First-principles data

crystal; case; method; length of the F–B bond [Å]; height relative to the topmost heavy atom of the surface before adsorption [Å]
pristine MgO(100); F atom (bonded to B) of intact adsorbed BF3, coverage 0.71 per nm²; r²SCAN+rVV10; 1.38; 2.3